Q: What does BEEF-vdW give for Zr₂V₃W (space group R3̄m)?
A: The density of states N(E) averaged over approximately EF ± 0.4 eV is 1.418 states/eV per atom.

Task: estimate the HSE06 result for CaNbIr₂Zn (space group F222).
Answer: density of states N(E) averaged over approximately EF ± 0.4 eV 0.383 states/eV per atom

Task: estimate the optB88-vdW result for Ba3GaO5 (space group I4/mcm).
Answer: density of states N(E) averaged over approximately EF ± 0.4 eV 1.081 states/eV per atom

Q: What does vdW-DF give for W substituting for Mo in ZrMoSi (space group Pnma) (12.5% W)?
A: The density of states N(E) averaged over approximately EF ± 0.4 eV is 0.473 states/eV per atom.

Task: estimate the MS1 result for Sc₃As₂S (space group C2/m).
Answer: density of states N(E) averaged over approximately EF ± 0.4 eV 0.306 states/eV per atom

Task: estimate the HSE06 result for Hf substituting for Ti (14-fold site) in Ti₄Ru₅Al (space group P4/mmm) (12.5% Hf).
Answer: density of states N(E) averaged over approximately EF ± 0.4 eV 0.193 states/eV per atom

Task: estimate the r2SCAN result for Pt substituting for Pd in Pd₂AgZn (space group Fm3̄m) (1 in 16).
Answer: density of states N(E) averaged over approximately EF ± 0.4 eV 0.222 states/eV per atom

Q: What does HSE06 give for a neutral Pt antisite on the Ag site in HfPt₆Ag (space group P4/mmm) (32-atom cell)?
A: The density of states N(E) averaged over approximately EF ± 0.4 eV is 0.642 states/eV per atom.